Simulation summary

compound  symmetry  system  theory  remark  result  experiment
hcp nickel  P63/mmc, #194  -2.4% biaxial strain in the (11-20) plane  CHGNet 0.3.0 (machine-learned potential)  without LO-TO splitting  top optical phonon 323 cm-1  -
monoclinic HfNbO4  P21/c, #14  -  PBEsol  doubtful  density of states within about 0.4 eV of the Fermi level 0.523 states/eV per atom  -
BaSrZr2O6  P4/mmm  -  PBEsol  doubtful  hole mass (harmonic mean over directions) 1.235 m_e  -
CuIn2  P-3m1  -  r2SCAN  -  energy of formation 0.1 eV/atom  -
cubic dimolybdenum carbide  Fd-3m, #227  -  PBEsol  -  density 9.307 g/cm³; mean distance to the nearest neighbour 2.108 Å; lattice constant a 8.350 Å; mean distance from the Mo site to its 3 nearest neighbours 2.108 Å  Mo2C (hexagonal close-packed L'3, P63/mmc): density = 9.04 g/cm³ (single crystal, 293 K, experimental)
In2GaYN4  P3m1  -  PET-MAD-S 1.6 (machine-learned potential)  -  lowest optical phonon at the zone centre (negative if imaginary) 33.42 cm⁻¹  -
Nb3TaCo12  P4/mmm  -  WC  -  density of states within about 0.4 eV of the Fermi level 1.086 states/eV per atom  -
cubic zinc telluride  F-43m, #216  +0.75% biaxial strain in the (001) plane  GLLB-SC  -  calculated smallest direct gap 1.663 eV  unstrained ZnTe (sphalerite, F-43m): band gap = 2.25 eV (at Γ)
monoclinic Sc3SbSe3Te3  Cm, #8  -  SevenNet-l3i5 (machine-learned potential)  -  lowest optical phonon at the zone centre (negative if imaginary) 40.37 cm⁻¹  -
rhombohedral KTiS2  R-3m, #166  +3% biaxial strain in the (11-20) plane, other dimensions held  PBE  -  net moment 0.2 μB/atom  -
MoAg  Cmmm  -  PBEsol  -  density of states within about 0.2 eV of the Fermi level 0.728 states/eV per atom  -
tetragonal Na4CdTl3  P-4m2, #115  -  PET-OMAD-S (machine-learned potential)  -  volume 25 Å³/atom  -
cubic zinc metatitanate  Pm-3m, #221  at 8 GPa  BLYP  without LO-TO splitting  top optical phonon 659 cm-1  -
rhombohedral LiFe6Ga4  R-3m, #166  -3% biaxial strain in the (0001) plane  PBEsol  doubtful  energy relative to the unstrained cell 30.75 meV/atom  -
trigonal GaAlNP  P3m1, #156  at 3 GPa  PBEsol  -  lowest optical phonon at the zone centre (negative if imaginary) 62.34 cm⁻¹  -
Ce2ZrO6  P-3m1  -  BLYP+U  -  volume 13 Å³/atom  -